DFT results

PET-MAD-S 1.6 (machine-learned potential) gives Pt_Se (q = 0) (site 3 of 4) in a sheet of PtHf2Se4Te2 (27-atom cell, μ_i = μ_i(pure element)) a ΔE_f of 2.05 eV.
HSE06+D3(BJ) gives a two-dimensional structure of Mo2WS5Te in Cm, No. 8 (2 layers thick) (remark: doubtful) an ionisation energy of 4.73 eV.
AM05 gives alpha-quartz GeO2(10-11) surface in P3121, No. 152 (t_film = 13.8 Å) a CBM depth below vacuum of 6.70 eV.
rVV10 gives SnVHf2Se8 in P2/m, No. 10 (remark: not the ground state) an E_f of -0.82 eV atom⁻¹.